Calculated properties

| formula | theory | remark | real part of the refractive index at 633 nm |
|---|---|---|---|
| amorphous 85.7SnO2–14.3Al2O3 (mol%) | r2SCAN with HSE06's shift | a learned potential made the glass | 1.998 |
| amorphous 47.3ZnO–22.9Al2O3–19.8In2O3–9.9Ga2O3 (mol%) | r2SCAN with HSE06's shift | a learned potential made the glass | 1.910 |
| amorphous In80Zn20 oxide | r2SCAN with HSE06's shift | a learned potential made the glass | 2.163 |
| amorphous Sn62Al25Ga8Zn5 oxide | r2SCAN with HSE06's shift | a learned potential made the glass | 1.977 |
| amorphous Si58H15C14N13 at 2.523 g/cm³ | r2SCAN with HSE06's shift | a learned potential made the glass; this method failed a lab check: refractive index | 3.238 |
| amorphous 63SnO2–26.5ZnO–6.1In2O3–4.4Ga2O3 (mol%) | r2SCAN with HSE06's shift | a learned potential made the glass | 2.065 |
| amorphous B43Si30H27 (1.561 g/cc) | r2SCAN with HSE06's shift | a learned potential made the glass; this method failed a lab check: refractive index | 2.999 |
| amorphous Si59N25H16 (2.550 g/cc) | r2SCAN with HSE06's shift | a learned potential made the glass; this method failed a lab check: refractive index | 3.302 |
| amorphous 78.8SnO2–15.8In2O3–5.5Al2O3 (mol%) | r2SCAN with HSE06's shift | a learned potential made the glass | 2.066 |
| amorphous 64.9SnO2–23.6Ga2O3–11.5In2O3 (mol%) | r2SCAN with HSE06's shift | a learned potential made the glass | 2.019 |
| amorphous In46Ga37Sn17 oxide | r2SCAN with HSE06's shift | a learned potential made the glass | 2.045 |
| amorphous 39.9In2O3–35GeO2–25.2SnO2 (mol%) | r2SCAN with HSE06's shift | a learned potential made the glass | 2.013 |
| amorphous 28.2In2O3–28.2ZnO–24.4MgO–19.2SnO2 (mol%) | r2SCAN with HSE06's shift | a learned potential made the glass | 2.055 |
| amorphous Si36N35C29 (2.756 g/cc) | r2SCAN with HSE06's shift | a learned potential made the glass; this method failed a lab check: refractive index | 2.440 |
| amorphous 46In2O3–39.4SiO2–14.6ZnO (mol%) | r2SCAN with HSE06's shift | a learned potential made the glass | 1.911 |
| amorphous 66.7SnO2–24In2O3–9.3Al2O3 (mol%) | r2SCAN with HSE06's shift | a learned potential made the glass | 2.052 |
| amorphous 30.9In2O3–35.3SnO2–16.2Al2O3–17.6ZnO (mol%) | r2SCAN with HSE06's shift | a learned potential made the glass | 1.997 |
| amorphous 38.9In2O3–61.1SnO2 (mol%) | r2SCAN with HSE06's shift | a learned potential made the glass | 2.106 |
| amorphous 66.7SnO2–13.3In2O3–7.9Al2O3–12.1ZnO (mol%) | r2SCAN with HSE06's shift | a learned potential made the glass | 2.044 |
| amorphous 35.1Ga2O3–47.3SnO2–17.6In2O3 (mol%) | r2SCAN with HSE06's shift | a learned potential made the glass | 2.003 |
| amorphous 90.5In2O3–9.5ZnO (mol%) | r2SCAN with HSE06's shift | a learned potential made the glass | 2.175 |
| amorphous 65.3In2O3–18.2ZnO–16.5ZrO2 (mol%) | r2SCAN with HSE06's shift | a learned potential made the glass | 2.121 |
| amorphous Zn36In35Ga23Zr6 oxide | r2SCAN with HSE06's shift | a learned potential made the glass | 2.055 |
| amorphous 49.2In2O3–20.6SnO2–20.6ZnO–9.5Ga2O3 (mol%) | r2SCAN with HSE06's shift | a learned potential made the glass | 2.099 |
| amorphous 63In2O3–37Ga2O3 (mol%) | r2SCAN with HSE06's shift | a learned potential made the glass | 2.069 |
| amorphous 66In2O3–34Al2O3 (mol%) | r2SCAN with HSE06's shift | a learned potential made the glass | 1.968 |
| amorphous N55Si45 at 3.016 g/cm³ | r2SCAN with HSE06's shift | a learned potential made the glass; this method failed a lab check: refractive index | 2.239 |
| amorphous 38.5In2O3–46.2HfO2–15.4Ga2O3 (mol%) | r2SCAN with HSE06's shift | a learned potential made the glass | 2.037 |
| amorphous In59Al33Si8 oxide | r2SCAN with HSE06's shift | a learned potential made the glass | 1.918 |
| amorphous In73Si12Zn10Hf5 oxide | r2SCAN with HSE06's shift | a learned potential made the glass | 2.021 |
| amorphous 49.3In2O3–35.8GeO2–14.9SnO2 (mol%) | r2SCAN with HSE06's shift | a learned potential made the glass | 2.032 |
| amorphous 28.2Ga2O3–24.4In2O3–47.3SnO2 (mol%) | r2SCAN with HSE06's shift | a learned potential made the glass | 2.033 |